DFT results

| crystal | symmetry | method | energy of formation [eV per atom] |
|---|---|---|---|
| ordered Zr₃Co₂Ge₀.₅Si₂.₅ | Cm, monoclinic | DFT (r2SCAN) | -0.82 |